Calculated properties

| crystal | symmetry | case | functional | net spin moment of the cell [μB] | largest spin moment on one atom [μB] |
|---|---|---|---|---|---|
| GeSi3O8 | C2 | neutral Si vacancy (site 2 of 2), 24-atom cell | PBE+D3 | 4 | 0.914 |